[DFT-r2SCAN] double perovskite NaLa2TaO6: average electron effective mass = 3.60 mₑ
[DFT-r2SCAN] RaAmF5 (C2/c): nearest-neighbour bond length d(Am–F) = 2.35 Å, nearest-neighbour bond length d(Ra–F) = 2.77 Å
[DFT-r2SCAN] MgIn intermetallic (#123): width of the hyperbolic region = 0.10 eV, average interband dielectric loss factor ε″ over the 800–2500 nm band = 16
[DFT-r2SCAN] ScMnP (scandium manganese phosphide) (#189): scandium electric field gradient (Vzz) = -1.36 ×10²¹ V/m², electric field gradient asymmetry η at the scandium nucleus = 0.54, absolute value of eQV_zz/h at the scandium nucleus = 7.21 MHz, highest-frequency Sc NQR line = 1.50 MHz, manganese electric field gradient (Vzz) = 1.72 ×10²¹ V/m², electric field gradient asymmetry η at the manganese nucleus = 0.04
[r²SCAN+rVV10] C7H14BiNO2S2 (#4): number of electrons in occupied 3p states per S atom = 4.3, occupied S 3p band center relative to the valence band maximum = -1.81 eV
[r²SCAN+rVV10] GdErCl6 (gadolinium erbium chloride) (#5): atomic volume = 30 Å³ per atom
[DFT-r2SCAN] AgCuHgSiS4 (#82): mean Ag Bader volume = 21.1 Å³, mean Cu Bader volume = 13.8 Å³, mean Hg Bader volume = 24.1 Å³, mean Si Bader volume = 6.1 Å³, mean S Bader volume = 25.1 Å³
[r²SCAN+rVV10] BiIn2Se4 (bismuth indium selenide) (#87): number of electrons in occupied 5p states per In atom = 1.6, number of electrons in occupied 4p states per Se atom = 4.5, occupied Se 4p band center relative to the valence band maximum = -2.35 eV
[DFT-r2SCAN] TaFeRh2 intermetallic (#123): rhodium electric field gradient (Vzz) = 4.94 ×10²¹ V/m², electric field gradient asymmetry η at the rhodium nucleus = 0.95
[r²SCAN+U shifted to the HSE06 gap] Zn2Co3O8 (P-1): index of refraction at 8° to the b-axis for a wavelength of 589 nm = 2.88, 589 nm refractive index along an indicatrix axis inclined at 19° to a = 3.18, refractive index (589 nm, 38° from c) = 3.57
[DFT-r2SCAN] V3W2Mo intermetallic (#65): electronic density of states at the Fermi level N(EF) = 0.89 per eV per atom
[r²SCAN+rVV10] Cs3Pr3NpS8 (cesium praseodymium neptunium sulfide) (#166): number of electrons in occupied 5p states per Cs atom = 6.0, occupied Cs 5p band center relative to the valence band maximum = -8.04 eV, number of electrons in occupied 5d states per Pr atom = 1.7, number of electrons in occupied 6d states per Np atom = 2.3, number of electrons in occupied 5f states per Np atom = 3.9, occupied Np 5f band center relative to the valence band maximum = -0.55 eV